First-principles data

Within DFT-r2SCAN, AgPb2TeO6 (R3) is found to have a mean Bader charge (Ag) of 0.78 e, a mean Bader charge (Pb) of 1.53 e, a mean Bader charge (Te) of 3.30 e and a mean Bader charge (O) of -1.19 e.
Within DFT-r2SCAN, AlRh2Sc (#123) is found to have a states at the Fermi level per eV per atom of its element (Sc 3d) of 0.15, a states at the Fermi level per eV per atom of its element (Rh 4d) of 0.10 and a states at the Fermi level per eV per atom of its element (Al 3p) of 0.14.
B18Ba2La (#123) was studied in DFT-r2SCAN, where its volume equals 10.8 Å³/atom.
Within r2SCAN+U, CaO12V4Zn3 (#2) is found to have a field gradient Vzz (Ca) of -0.47 ×10²¹ V/m², a field gradient's asymmetry (Ca) of 0.30, a quadrupole coupling size (Ca) of 0.465 MHz and a highest NQR line (Ca) of 0.099 MHz.
AlCuY4Zn2 (#166) was studied in DFT-r2SCAN, where its field gradient Vzz (Cu) equals 1.35 ×10²¹ V/m², its field gradient's asymmetry (Cu) equals 0.00, its quadrupole coupling size (Cu) equals 7.18 MHz, its highest NQR line (Cu) equals 3.59 MHz, its field gradient Vzz (Zn) equals -0.05 ×10²¹ V/m² and its field gradient's asymmetry (Zn) equals 0.00.
η-AuSn4 (Ccce) was studied in DFT-r2SCAN, where its colour CIELAB (L*) equals 90, its colour CIELAB (a*) equals -1, its colour CIELAB (b*) equals 0.00 and its colour CIELAB (C*) equals 1.
Within r2SCAN+U, CsCoPO4 (P21/c) is found to have an electrons per atom (filled shells, Cs 5p) of 6.0, a band centre from the valence band top (filled shells, Cs 5p) of -7.02 eV, an electrons per atom (filled shells, Co 3d) of 7.2, a band centre from the valence band top (filled shells, Co 3d) of -2.49 eV, an electrons per atom (filled shells, P 3p) of 1.1 and a band centre from the valence band top (filled shells, P 3p) of -5.64 eV.
Within r2SCAN+rVV10, Al3Bi5Cl12 (#167) is found to have a nearest neighbours (Al–Cl) of 2.14 Å and a nearest neighbours (Bi–Bi) of 3.02 Å.